According to r2SCAN, Ba8NiPdAu2 [P2/m] has a resistivity times mean free path along worst axis of 47.9 ×10⁻¹⁶ Ω m².
According to r2SCAN, VNi4Ir [C2/m] has a magnetisation of 0.13 T and a spin polarisation at Fermi level of -2 %.